Computed values

K3NaPu2O9 (P-3m1, #164) by r²SCAN => absolute value of the spin moment μ_S at the Pu site (SOC included) 1.10 μ_B
Pd6AlSb2 (P-62m, #189) by r²SCAN => abs(C_Q) for Sb 180 MHz, highest ν_NQR(Sb) 54.1 MHz